Simulation summary

According to HSE06 (relaxed in HSE06), F_O in low-density a-InGaZnO4 (5.24 g/cm³) (at an O site originally bonded to Ga at 1.81 Å, Ga at 1.85 Å, Zn at 2.01 Å, Fermi level at the conduction band minimum, against ½F2 and ½O2) (remark: a learned potential made the glass; not checked against measurements; one site in one model; may include the glass's own relaxation; the ion has left its site, so it's more like an interstitial near a neutral vacancy) has a defect formation energy E^f[X^q] for q = -1 of 0.86 eV. At the r²SCAN+rVV10 level, the ligand transfer F* + SiCl4 → Cl* + SiFCl3, which hands Cl to a top Hf atom (originally bonded to 5 F and 3 O) on fluorinated monoclinic HfO2(-111) surface at a F coverage of 18.3 nm⁻² (1.31 nm² cell) (remark: not checked against measurements; other bonds change too; the product has a lower form; the starting site has a lower form; the surface is metastable, as it has a lower form) shows an energy of the separated products relative to the separated reactants of 0.75 eV and a product desorption energy of 0.91 eV. According to HSE06 on r²SCAN geometries, an O atom (bonded to 2 In and 2 Zn; 3.02 Å from the defect) at interstitial H (charge +1; as a hydroxyl; nearest metals In at 2.5 Å, Zn at 2.5 Å, Zn at 2.5 Å, Zn at 2.7 Å and In at 2.8 Å) in a-InGaZnO (In:Ga:Zn = 1:1:4) (remark: such values missed their lab check; a learned potential made the glass; includes a lasting rearrangement of the glass) has a ¹⁷O quadrupole coupling constant (C_Q) of -2.71 MHz. According to r²SCAN + T-matrix and Boltzmann transport, the point defect Se(O) in bixbyite indium oxide (Ia-3, #206) (neutral, 1e20 defects/cm³) (remark: this method missed its lab check) has a kL (T = 200 K) of 16.5 W m⁻¹ K⁻¹, a kL (T = 400 K) of 8.15 W m⁻¹ K⁻¹ and a kL (T = 600 K) of 5.68 W m⁻¹ K⁻¹.